Simulation summary

We ran anisotropic Eliashberg theory in r2SCAN on CoRhSi₄ (space group I4₁/amd) (spin-orbit: if heavy) and found that its r2SCAN superconducting critical temperature from the anisotropic Eliashberg equations with any spin–orbit coupling (SOC) correction applied is 2.8 K. When LiSc2O3 (space group Immm) (spin-orbit: if heavy) is calculated with anisotropic Eliashberg theory in r2SCAN, the r2SCAN superconducting critical temperature from the anisotropic Eliashberg equations with any spin–orbit coupling (SOC) correction applied is 1.9 K.